Simulation summary

r2SCAN meta-GGA run on titanium aluminide (TiAl) in P4/mmm, #123, diffusion of interstitial helium, at the highest saddle for diffusion in three dimensions, He next to 1 Ti and 2 Al (remark: run without spin, though r2SCAN would give the crystal moments) finished: shortest helium-titanium distance = 1.70 angstrom, shortest helium-aluminum distance = 2.05 angstrom, He offset from the nearest ideal Ti position = 1.38 angstrom, jump length of He = 1.65 angstrom